Q: What does r²SCAN give for Sr2TaPbO6 (#123) (under an applied pressure of 5 GPa)?
A: The lattice parameter along the a axis is 5.961 Å, the c lattice constant is 4.115 Å, the density is 7.487 g/cc, the mean nearest-neighbour distance is 2.178 Å and the average Pb-site bond length (6 nearest neighbors) is 2.202 Å.

Task: estimate the r²SCAN result for Sr2HfPbO6 (#225) (under an applied pressure of 3 GPa) (remark: doubtful).
Answer: m_e* 0.35 m0

Task: estimate the r2SCAN+D4 result for ordered In0.5Ga0.5Sb (#21) (remark: doubtful: it includes the strain energy of another functional's geometry).
Answer: E_form 0.01 eV per atom

Q: What does PBE+D3(BJ) give for SnMgO2 (#8)?
A: The volume is 17.0 Å³/atom.

Task: estimate the GGA-PBE result for Na2CuNbO4 (#187).
Answer: E_form -1.65 eV per atom

Task: estimate the r²SCAN result for IrMoO5 (#38) (biaxially strained by -0.8% in the (001) plane).
Answer: volume 12.9 Å³/atom

Task: estimate the PET-OMAD-S (machine-learned potential) result for Cs2TiBrI5 (#107) (remark: without LO-TO splitting).
Answer: ω_max(Γ) 238 cm^-1

Q: What does GGA-PBE give for EuIn2Si2 (#99)?
A: The maximum atom-resolved spin moment is 6.754 μB.